Calculated properties

crystal	space group	case	functional	remark	wavenumber of the lowest-lying optical phonon at the Brillouin zone centre (negative if imaginary) [cm-1]
PdPtS$_{2}$	P-3m1, No. 164	-	SevenNet-0 (machine-learned potential)	-	-80.65
B2 PtAl	Pm-3m	-0.75% biaxial strain in the (001) plane	MEAM (force field)	-	353.9
Co$_{2}$ZrTi$_{2}$	I4/mmm, No. 139	-	MACE-MPA-0 (machine-learned potential)	doubtful: it relaxed to a cell whose proportions differ from the given one's by over 8%	88.12
ordered Nb$_{0.5}$Ta$_{0.5}$Ga$_{3}$	C2/m, No. 12	-	PET-MAD-S 1.6 (machine-learned potential)	-	93.60
InAlO3	R3m	-	MACE-MPA-0 (machine-learned potential)	-	-130.6
GaBP$_{2}$	P-4m2, No. 115	-	PET-MAD-S 1.6 (machine-learned potential)	-	186.1
cubic K$_{3}$Bi	-	+2% strain along the [110] axis, no transverse cell relaxation	SevenNet-l3i5+D3(BJ) (machine-learned potential)	-	58.87
Sc$_{6}$Al$_{2}$CN	Fm-3m, No. 225	-	DFT (PBE)	-	104.3
ZrSi$_{4}$C$_{4}$Sn	Imm2, No. 44	-	MACE-MPA-0 (machine-learned potential)	-	-68.00
ordered Ga$_{0.75}$Al$_{0.25}$As	P3m1, No. 156	ε_[0001] = +3.6%, uniaxial	DFT (PBEsol)	-	48.74
KNbSe$_{3}$	R3m, No. 160	-	MACE-MPA-0 (machine-learned potential)	-	33.52
Ti4GeCSn2	Pm	-	DFT (PBEsol)	-	65.61